Simulation summary

At the PBEsol level, CaYIr2Ga (C2) shows a density of states within about 0.4 eV of the Fermi level of 0.505 states/eV per atom.
According to HISS, As replacing Sn (As(Sn)) in Pd₂CuSn intermetallic (P4/mmm) (1-in-8 replacement) has a density of states within about 0.4 eV of the Fermi level of 0.370 states/eV per atom.
According to PBEsol, a neutral C interstitial in ZrOsAs (P31m) (27-atom cell) has a density of states within about 0.4 eV of the Fermi level of 0.401 states/eV per atom.
At the r2SCAN+rVV10+SOC level, the neutral Sb vacancy (V(Sb)) in tantalum niobium antimonide (Ta₂NbSb) (P4₂/mmc) (simulation box of 32 atoms) shows a density of states within about 0.4 eV of the Fermi level of 0.770 states/eV per atom.
According to LDA, Mg₃In intermetallic (P6₃/mmc) has a density of states within about 0.4 eV of the Fermi level of 0.406 states/eV per atom.
At the BEEF-vdW level, Si substituting for Al (next to 6 Ni and 2 Ru) in RuNi2Al3 (P-3m1) (1 in 18) shows a density of states within about 0.4 eV of the Fermi level of 0.535 states/eV per atom.
At the r2SCAN+SOC level, C₂Ti₃Zn MAX phase shows a density of states within about 0.4 eV of the Fermi level of 0.434 states/eV per atom.
According to r²SCAN, Al substituting for B in Ni2B (I4/mcm) (12.5% Al) has a density of states within about 0.4 eV of the Fermi level of 0.641 states/eV per atom.
At the vdW-DF2 level, BaAu₄In₆ intermetallic (P6̄m2) (remark: doubtful) shows a density of states within about 0.4 eV of the Fermi level of 0.389 states/eV per atom.
At the optB88-vdW level, Zn replacing Ni (Zn(Ni)) in manganese nickel nitride (MnNiN₂) (I4̄2d) (1-in-8 replacement) shows a density of states within about 0.4 eV of the Fermi level of 0.697 states/eV per atom.
At the N12 level, Sc6As2P3S (P-1) shows a density of states within about 0.4 eV of the Fermi level of 0.228 states/eV per atom.
According to r2SCAN+D3(BJ), Ga replacing Ge (Ga(Ge)) (next to 2 Ge, 7 Si, 3 Ti and 2 Zr) in Ge₃Si₅Ti₃Zr (P2) (1-in-9 replacement) has a density of states within about 0.4 eV of the Fermi level of 0.364 states/eV per atom.
According to r²SCAN, Mg replacing vanadium (Mg(V)) in L12 Ir₃V (1-in-8 replacement) has a density of states within about 0.4 eV of the Fermi level of 0.577 states/eV per atom.
At the MS0 level, a neutral In vacancy in Ca3Mg3In2 (P-62m) (24-atom cell) shows a density of states within about 0.4 eV of the Fermi level of 0.662 states/eV per atom.
According to HSE06, Bi₂In₂S₂SeTe₃ (Imm2) has a density of states within about 0.4 eV of the Fermi level of 0.310 states/eV per atom.
According to SCAN, MgNi₂Cu₃ intermetallic (P6/mmm) has a density of states within about 0.4 eV of the Fermi level of 0.713 states/eV per atom.